SiBr3 surface species on a Mo5Si3(110) slab with silicon termination by rev-vdW-DF2 → minimum adsorbate–surface Br–Mo distance 2.64 Å, shortest bond between an Si atom of the adsorbate and an Si atom of the surface 2.51 Å, longest Br-Si bond length in the adsorbate 2.73 Å